Simulation summary

| Crystal | Space group | Case | Theory | Result |
|---|---|---|---|---|
| cubic intermetallic Mn2NbGa | Fm-3m | (111) slab | r2SCAN+rVV10 | γ_surf 2.30 J m-2 |
| monoclinic Tb2Fe2Si2C | C2/m | - | DFT-r2SCAN | formation enthalpy -0.63 eV atom⁻¹ |
| tetragonal rubidium potassium iodide (Rb2KI2) | P4/nmm | - | rev-vdW-DF2 | calculated band gap Eg 0.00 eV |
| monoclinic titanium tungsten nitride (TiW3N4) | C2 | - | DFT-r2SCAN | cell volume per atom 10.0 A^3/atom |
| monoclinic Ba3B16O8 | C2 | - | DFT-r2SCAN | cell volume per atom 10.1 A^3/atom |
| rhombohedral calcium technetium oxide (CaTcO3) | R-3c | - | DFT-HSE06 | calculated band gap Eg 2.68 eV |
| monoclinic cesium bismuth copper sulfide (Cs3Bi2Cu3S6) | C2/m | - | DFT-r2SCAN | volumetric mass density 5.40 g/cc; energy relative to competing phases 51 meV/atom; cohesive energy Ec 3.30 eV atom⁻¹ |
| monoclinic NiFeHTeO6 | P21 | - | r2SCANh | magnetization M 0.00 Bohr magnetons per atom |